Relaxed structures from a DFT study of interstitial Mg at the 90° Shockley partial in Si (Fd-3m)

They can include metastable forms and reference structures, such as a clean host or a free molecule. Learned potentials proposed many of the starting structures, and made any amorphous part.

The defect in the dipole's cell (MgSi576, charge -2), relaxed in r2SCAN:
577
Lattice="18.8433 -18.9121 -0.0004 21.0148 18.9121 -0.0003 0 0 15.3992" pbc="T T T"
Si 16.473 -12.984 0.025
Si 23.09 -12.991 0.04
Si 18.684 -12.199 0.026
Si 25.261 -12.153 0.038
Si 11.931 -9.847 0.018
Si 7.475 -6.661 0.041
Si 9.701 -5.791 0.038
Si 35.397 2.767 0.048
Si 30.754 3.396 0.028
Si 30.733 5.805 0.023
Si 32.961 6.671 0.027
Si 26.268 9.032 0.01
Si 28.498 9.853 0.023
Si 15.164 12.18 0.013
Si 21.758 12.205 0.024
Si 17.347 12.996 0.016
Si 23.974 12.993 0.036
Si 17.252 15.345 0.049
Si 21.02 -16.154 0.08
Si 16.586 -15.342 0.054
Si 9.692 -3.375 0.06
Si 31.793 -2.908 0.068
Si 5.072 -2.751 0.092
Si 38.016 -0.393 0.101
Si 35.789 0.417 0.1
Si 8.657 2.901 0.125
Si 4.351 3.568 0.09
Si 23.876 15.353 0.07
Si 19.431 16.154 0.059
Si 4.751 -0.394 0.237
Si 2.498 0.4 0.153
Si 31.402 -0.623 0.403
Si 9.095 0.621 0.526
Si 11.358 0.629 1.432
Si 29.212 -0.613 1.475
Si 15.724 -0.402 1.7
Si 26.406 -3.56 1.846
Si 13.135 -3.478 1.823
Si 19.866 -3.547 1.842
Si 28.631 -2.861 1.83
Si 15.427 -2.746 1.826
Si 22.097 -2.744 1.843
Si 22.377 -0.396 1.782
Si 17.974 0.394 1.77
Si 24.634 0.379 1.761
Si 18.293 2.74 1.827
Si 11.784 2.911 1.787
Si 20.53 3.545 1.847
Si 14 3.597 1.809
Si 14.06 5.938 1.849
Si 15.344 -12.195 1.946
Si 15.298 -9.83 1.918
Si 21.944 -9.842 1.92
Si 28.52 -9.782 1.877
Si 17.525 -9.053 1.913
Si 10.817 -9.023 1.946
Si 24.14 -9.028 1.915
Si 17.542 -6.693 1.877
Si 24.15 -6.684 1.885
Si 30.724 -6.748 1.887
Si 32.916 -5.965 1.948
Si 13.075 -5.856 1.875
Si 19.769 -5.905 1.875
Si 26.358 -5.902 1.865
Si 25.008 2.71 1.867
Si 32.042 2.704 1.948
Si 27.339 3.403 1.886
Si 27.378 5.81 1.912
Si 20.643 5.903 1.875
Si 29.618 6.634 1.945
Si 16.267 6.707 1.868
Si 22.877 6.691 1.888
Si 9.693 6.811 1.867
Si 29.616 9.034 1.946
Si 16.283 9.053 1.9
Si 22.908 9.055 1.917
Si 11.9 9.84 1.881
Si 25.139 9.839 1.929
Si 18.483 9.852 1.91
Si 18.444 12.206 1.942
Si 17.713 -16.141 1.991
Si 19.908 -15.349 1.998
Si 13.125 -12.989 1.952
Si 19.796 -12.993 1.959
Si 21.991 -12.195 1.958
Si 10.823 -6.622 1.95
Si 6.322 -5.889 1.971
Si 32.859 -3.633 1.997
Si 6.248 -3.516 2.006
Si 35.007 -2.766 1.979
Si 8.466 -2.649 2.021
Si 34.809 -0.4 2.043
Si 39.055 0.412 2.043
Si 5.449 2.77 2.026
Si 34.244 3.558 1.966
Si 7.577 3.667 2.037
Si 7.515 6 1.97
Si 25.112 12.212 1.957
Si 20.644 12.999 1.952
Si 20.542 15.355 1.985
Si 22.74 16.148 2.001
Si 1.438 -0.4 2.072
Si 32.614 0.388 2.1
Si 5.813 0.421 2.192
Si 8.091 -0.31 2.383
Si 12.37 -0.306 3.426
Si 14.658 0.405 3.6
Si 12.017 -2.648 3.74
Si 25.533 -0.522 3.69
Si 19.044 -0.409 3.697
Si 29.365 0.308 3.694
Si 21.284 0.399 3.707
Si 15.007 2.747 3.725
Si 10.783 3.762 3.737
Si 18.626 -9.852 3.845
Si 25.227 -9.81 3.845
Si 20.836 -9.064 3.841
Si 14.179 -9.034 3.841
Si 27.423 -9.022 3.804
Si 14.192 -6.661 3.805
Si 20.843 -6.714 3.808
Si 27.417 -6.696 3.797
Si 29.631 -5.977 3.804
Si 16.437 -5.903 3.797
Si 23.048 -5.921 3.807
Si 29.622 -3.652 3.799
Si 23.121 -3.583 3.776
Si 16.528 -3.545 3.757
Si 18.778 -2.758 3.763
Si 25.324 -2.816 3.775
Si 21.617 2.742 3.767
Si 28.67 2.687 3.765
Si 17.23 3.538 3.754
Si 23.882 3.533 3.768
Si 17.334 5.896 3.788
Si 23.989 5.894 3.807
Si 10.786 6.068 3.778
Si 13.005 6.748 3.777
Si 19.55 6.696 3.802
Si 26.241 6.662 3.809
Si 26.269 9.046 3.847
Si 13.002 9.07 3.798
Si 19.578 9.055 3.832
Si 15.2 9.845 3.83
Si 21.794 9.846 3.843
Si 21.02 -16.152 3.934
Si 16.577 -15.346 3.913
Si 16.466 -12.989 3.881
Si 23.091 -12.987 3.89
Si 18.677 -12.207 3.88
Si 25.263 -12.147 3.888
Si 11.95 -9.82 3.87
Si 7.478 -6.66 3.89
Si 9.704 -5.79 3.889
Si 9.694 -3.374 3.911
Si 5.071 -2.75 3.943
Si 31.757 -2.784 3.89
Si 35.385 2.768 3.915
Si 30.902 3.493 3.889
Si 4.352 3.571 3.941
Si 30.793 5.871 3.87
Si 33.005 6.71 3.88
Si 28.501 9.855 3.872
Si 15.164 12.18 3.868
Si 21.758 12.206 3.874
Si 17.343 13.003 3.87
Si 23.974 12.993 3.886
Si 17.249 15.356 3.909
Si 23.876 15.354 3.922
Si 19.429 16.16 3.916
Si 31.596 -0.406 4.023
Si 38.007 -0.388 3.977
Si 2.495 0.402 4.014
Si 35.775 0.419 3.996
Si 8.656 2.901 3.975
Si 4.749 -0.393 4.092
Si 9.095 0.622 4.376
Mg 27.139 0.783 5.062
Si 11.36 0.628 5.28
Si 15.73 -0.402 5.549
Si 24.43 0.345 5.598
Si 17.979 0.391 5.619
Si 11.785 2.911 5.635
Si 28.519 -9.785 5.723
Si 30.724 -6.763 5.721
Si 17.531 -6.705 5.73
Si 24.138 -6.695 5.736
Si 13.076 -5.855 5.726
Si 19.754 -5.919 5.729
Si 26.344 -5.918 5.725
Si 19.841 -3.567 5.699
Si 26.382 -3.579 5.708
Si 13.138 -3.478 5.674
Si 28.6 -2.88 5.744
Si 22.061 -2.77 5.699
Si 15.429 -2.745 5.676
Si 22.223 -0.421 5.683
Si 18.295 2.737 5.674
Si 24.966 2.7 5.68
Si 20.532 3.544 5.69
Si 27.33 3.485 5.693
Si 14.001 3.596 5.657
Si 14.062 5.937 5.696
Si 20.646 5.902 5.721
Si 27.375 5.879 5.725
Si 16.268 6.707 5.717
Si 22.878 6.692 5.731
Si 9.692 6.809 5.714
Si 11.902 9.829 5.718
Si 17.708 -16.144 5.848
Si 13.113 -13.006 5.815
Si 19.791 -12.997 5.812
Si 15.333 -12.206 5.804
Si 21.987 -12.201 5.81
Si 15.29 -9.84 5.772
Si 21.938 -9.848 5.771
Si 17.516 -9.063 5.766
Si 10.82 -9.019 5.798
Si 24.133 -9.038 5.768
Si 10.826 -6.62 5.803
Si 6.323 -5.889 5.821
Si 32.898 -5.933 5.778
Si 32.826 -3.588 5.812
Si 34.984 -2.748 5.832
Si 34.221 3.539 5.843
Si 7.514 5.998 5.819
Si 29.63 6.642 5.791
Si 29.621 9.039 5.797
Si 16.283 9.054 5.75
Si 22.909 9.056 5.763
Si 25.14 9.84 5.773
Si 18.483 9.854 5.759
Si 18.441 12.209 5.793
Si 25.114 12.211 5.805
Si 20.642 13 5.803
Si 20.538 15.356 5.84
Si 19.904 -15.352 5.852
Si 6.25 -3.516 5.857
Si 8.468 -2.649 5.871
Si 1.429 -0.402 5.934
Si 34.696 -0.389 5.917
Si 39.041 0.408 5.917
Si 32.013 2.685 5.855
Si 5.449 2.77 5.877
Si 7.576 3.666 5.887
Si 22.737 16.148 5.854
Si 29.218 -0.634 5.982
Si 5.814 0.421 6.043
Si 32.439 0.343 6.053
Si 8.092 -0.31 6.233
Si 12.373 -0.307 7.275
Si 25.518 -0.407 7.546
Si 14.662 0.403 7.451
Si 27.398 -6.737 7.647
Si 29.611 -3.787 7.645
Si 16.518 -3.553 7.612
Si 23.134 -3.551 7.63
Si 18.765 -2.763 7.62
Si 25.346 -2.76 7.625
Si 12.017 -2.649 7.59
Si 19.006 -0.412 7.573
Si 27.771 0.338 7.603
Si 21.224 0.411 7.609
Si 15.009 2.746 7.574
Si 21.612 2.745 7.613
Si 17.232 3.536 7.601
Si 23.88 3.532 7.619
Si 10.785 3.763 7.585
Si 17.336 5.894 7.636
Si 23.989 5.896 7.647
Si 10.788 6.069 7.626
Si 13.007 6.748 7.624
Si 19.552 6.695 7.649
Si 13.001 9.071 7.643
Si 16.462 -12.994 7.735
Si 23.086 -12.996 7.741
Si 18.674 -12.209 7.732
Si 25.257 -12.16 7.739
Si 11.926 -9.856 7.722
Si 18.627 -9.851 7.696
Si 25.215 -9.829 7.696
Si 14.159 -9.056 7.692
Si 20.838 -9.059 7.692
Si 27.411 -9.054 7.654
Si 7.478 -6.661 7.74
Si 14.18 -6.678 7.656
Si 20.85 -6.705 7.659
Si 29.622 -6.08 7.655
Si 16.426 -5.913 7.65
Si 23.059 -5.902 7.657
Si 9.703 -5.789 7.739
Si 31.721 -2.853 7.743
Si 28.37 2.665 7.668
Si 30.724 3.368 7.74
Si 30.72 5.785 7.728
Si 26.239 6.664 7.664
Si 32.949 6.657 7.732
Si 26.266 9.044 7.69
Si 19.579 9.054 7.679
Si 21.795 9.844 7.69
Si 15.194 9.859 7.671
Si 28.5 9.854 7.721
Si 15.151 12.201 7.702
Si 21.759 12.205 7.723
Si 17.336 13.008 7.718
Si 23.975 12.992 7.735
Si 21.017 -16.157 7.785
Si 16.571 -15.352 7.769
Si 9.695 -3.375 7.76
Si 5.072 -2.751 7.793
Si 37.953 -0.396 7.838
Si 35.378 2.757 7.777
Si 8.658 2.901 7.823
Si 4.348 3.564 7.792
Si 17.233 15.36 7.755
Si 23.877 15.352 7.772
Si 19.416 16.158 7.767
Si 31.149 -0.571 7.861
Si 4.75 -0.394 7.944
Si 2.494 0.398 7.869
Si 35.697 0.399 7.868
Si 9.1 0.622 8.223
Si 11.363 0.63 9.128
Si 28.976 -0.599 9.321
Si 15.715 -0.404 9.41
Si 19.852 -3.556 9.549
Si 26.38 -3.594 9.548
Si 13.133 -3.482 9.525
Si 28.59 -2.902 9.53
Si 15.422 -2.749 9.53
Si 22.31 -0.394 9.517
Si 17.961 0.393 9.49
Si 24.533 0.418 9.497
Si 18.294 2.739 9.525
Si 11.787 2.912 9.485
Si 20.531 3.547 9.542
Si 14.003 3.597 9.506
Si 14.062 5.938 9.545
Si 15.282 -9.852 9.621
Si 21.935 -9.851 9.622
Si 28.518 -9.795 9.575
Si 17.51 -9.067 9.615
Si 10.81 -9.03 9.647
Si 24.129 -9.043 9.617
Si 30.73 -6.796 9.579
Si 17.533 -6.706 9.58
Si 24.133 -6.702 9.585
Si 13.07 -5.861 9.576
Si 19.759 -5.912 9.579
Si 26.336 -5.93 9.567
Si 32.896 -5.945 9.632
Si 22.078 -2.745 9.552
Si 24.952 2.747 9.558
Si 27.246 3.505 9.576
Si 20.644 5.903 9.571
Si 27.337 5.871 9.6
Si 29.597 6.622 9.645
Si 16.269 6.709 9.562
Si 22.88 6.689 9.578
Si 9.693 6.801 9.565
Si 29.611 9.025 9.647
Si 16.281 9.057 9.59
Si 22.91 9.052 9.61
Si 11.906 9.804 9.576
Si 25.14 9.837 9.622
Si 18.483 9.853 9.606
Si 18.439 12.208 9.638
Si 17.707 -16.149 9.698
Si 19.902 -15.355 9.702
Si 13.085 -13.034 9.659
Si 19.79 -13 9.662
Si 15.312 -12.223 9.651
Si 21.985 -12.204 9.66
Si 10.82 -6.629 9.652
Si 6.323 -5.89 9.669
Si 32.821 -3.603 9.668
Si 6.251 -3.518 9.705
Si 34.969 -2.749 9.682
Si 8.468 -2.65 9.72
Si 31.941 2.631 9.68
Si 5.451 2.767 9.726
Si 34.167 3.504 9.68
Si 7.578 3.663 9.736
Si 7.514 5.994 9.669
Si 25.114 12.209 9.654
Si 20.641 12.997 9.651
Si 20.535 15.354 9.685
Si 22.735 16.143 9.702
Si 1.419 -0.407 9.781
Si 34.56 -0.406 9.78
Si 32.215 0.256 9.83
Si 39.023 0.401 9.76
Si 5.822 0.42 9.89
Si 8.098 -0.31 10.081
Si 12.365 -0.305 11.127
Si 27.917 0.31 11.246
Si 14.648 0.408 11.305
Si 12.015 -2.648 11.44
Si 19.039 -0.409 11.42
Si 25.648 -0.397 11.374
Si 21.279 0.408 11.448
Si 15.008 2.75 11.426
Si 10.784 3.76 11.436
Si 18.628 -9.85 11.544
Si 25.219 -9.825 11.545
Si 14.158 -9.058 11.541
Si 20.84 -9.055 11.541
Si 27.415 -9.049 11.502
Si 14.182 -6.678 11.505
Si 20.857 -6.698 11.508
Si 27.404 -6.73 11.491
Si 29.625 -6.056 11.487
Si 16.429 -5.912 11.499
Si 23.068 -5.892 11.505
Si 29.616 -3.753 11.461
Si 16.523 -3.551 11.46
Si 23.155 -3.537 11.477
Si 18.774 -2.758 11.47
Si 25.371 -2.745 11.464
Si 28.373 2.645 11.475
Si 21.605 2.754 11.472
Si 17.233 3.541 11.452
Si 23.86 3.551 11.486
Si 17.334 5.899 11.485
Si 23.977 5.909 11.51
Si 10.787 6.065 11.478
Si 13.008 6.74 11.479
Si 19.553 6.695 11.5
Si 26.225 6.682 11.525
Si 13.004 9.059 11.501
Si 19.578 9.054 11.528
Si 15.198 9.845 11.52
Si 21.797 9.84 11.541
Si 15.158 12.182 11.547
Si 21.024 -16.156 11.631
Si 16.558 -15.357 11.61
Si 16.456 -12.998 11.579
Si 23.09 -12.994 11.59
Si 18.671 -12.209 11.579
Si 25.26 -12.158 11.588
Si 11.923 -9.86 11.569
Si 7.477 -6.661 11.59
Si 9.701 -5.791 11.587
Si 9.693 -3.376 11.61
Si 31.745 -2.877 11.625
Si 5.072 -2.754 11.641
Si 35.359 2.749 11.609
Si 30.718 3.361 11.58
Si 4.354 3.567 11.64
Si 30.716 5.781 11.577
Si 32.944 6.654 11.579
Si 26.26 9.057 11.552
Si 28.497 9.854 11.572
Si 21.76 12.201 11.57
Si 17.337 13.004 11.566
Si 23.977 12.985 11.585
Si 23.878 15.347 11.619
Si 17.234 15.357 11.598
Si 19.416 16.156 11.612
Si 37.931 -0.399 11.676
Si 2.507 0.399 11.703
Si 35.657 0.389 11.691
Si 8.657 2.901 11.674
Si 4.757 -0.396 11.786
Si 31.261 -0.596 11.926
Si 9.095 0.622 12.076
Si 29.036 -0.612 13.042
Si 11.356 0.63 12.982
Si 15.72 -0.401 13.253
Si 17.969 0.395 13.328
Si 24.629 0.405 13.332
Si 11.786 2.912 13.337
Si 28.518 -9.792 13.425
Si 30.726 -6.779 13.422
Si 17.539 -6.699 13.428
Si 24.146 -6.691 13.432
Si 13.072 -5.859 13.424
Si 19.767 -5.906 13.428
Si 26.352 -5.919 13.413
Si 26.406 -3.579 13.388
Si 13.133 -3.48 13.373
Si 19.865 -3.548 13.397
Si 28.627 -2.898 13.371
Si 15.425 -2.746 13.376
Si 22.095 -2.738 13.398
Si 22.371 -0.39 13.361
Si 18.292 2.741 13.379
Si 24.97 2.746 13.402
Si 20.531 3.547 13.402
Si 27.267 3.486 13.404
Si 14.001 3.598 13.36
Si 14.061 5.938 13.402
Si 20.642 5.905 13.426
Si 27.343 5.86 13.442
Si 16.268 6.709 13.415
Si 22.876 6.692 13.443
Si 9.692 6.803 13.415
Si 16.282 9.056 13.445
Si 11.902 9.816 13.423
Si 17.714 -16.145 13.534
Si 19.908 -15.35 13.545
Si 13.095 -13.021 13.505
Si 19.795 -12.995 13.507
Si 15.321 -12.214 13.498
Si 21.99 -12.198 13.507
Si 15.287 -9.845 13.469
Si 21.942 -9.844 13.469
Si 17.516 -9.061 13.464
Si 10.811 -9.028 13.495
Si 24.137 -9.034 13.465
Si 10.82 -6.626 13.5
Si 32.912 -5.981 13.484
Si 6.321 -5.891 13.52
Si 32.853 -3.652 13.523
Si 34.987 -2.764 13.535
Si 31.965 2.655 13.528
Si 34.188 3.52 13.525
Si 7.514 5.995 13.519
Si 29.6 6.627 13.492
Si 29.611 9.028 13.496
Si 22.907 9.055 13.468
Si 25.14 9.834 13.486
Si 18.484 9.851 13.456
Si 18.442 12.204 13.484
Si 25.113 12.207 13.511
Si 20.644 12.995 13.498
Si 20.54 15.351 13.529
Si 22.739 16.144 13.546
Si 6.248 -3.518 13.555
Si 8.467 -2.65 13.57
Si 1.438 -0.405 13.611
Si 39.053 0.408 13.573
Si 5.451 2.768 13.576
Si 7.577 3.664 13.587
Si 34.624 -0.414 13.654
Si 5.817 0.42 13.739
Si 32.331 0.305 13.787
Si 8.093 -0.311 13.933
Si 12.365 -0.307 14.976
Si 28.065 0.322 15.076
Si 25.748 -0.396 15.221
Si 14.653 0.404 15.151
Si 27.412 -6.719 15.343
Si 29.632 -6.037 15.34
Si 16.433 -5.907 15.347
Si 29.637 -3.73 15.323
Si 16.526 -3.546 15.307
Si 23.172 -3.528 15.322
Si 18.777 -2.756 15.314
Si 25.397 -2.736 15.307
Si 12.014 -2.649 15.289
Si 19.044 -0.405 15.255
Si 21.287 0.405 15.276
Si 15.005 2.746 15.276
Si 21.621 2.749 15.326
Si 28.424 2.661 15.306
Si 17.227 3.54 15.304
Si 23.892 3.532 15.345
Si 10.784 3.763 15.287
Si 17.332 5.898 15.338
Si 10.787 6.07 15.33
Si 13.005 6.753 15.331
Si 18.637 -9.841 15.392
Si 25.222 -9.819 15.394
Si 14.165 -9.049 15.389
Si 20.849 -9.047 15.389
Si 27.419 -9.04 15.353
Si 14.185 -6.671 15.353
Si 20.868 -6.69 15.356
Si 23.08 -5.884 15.353
Si 23.988 5.895 15.366
Si 26.246 6.644 15.389
Si 19.549 6.696 15.353
Si 12.999 9.077 15.354
Si 19.577 9.055 15.381
Si 15.2 9.845 15.378
Si 21.794 9.845 15.394
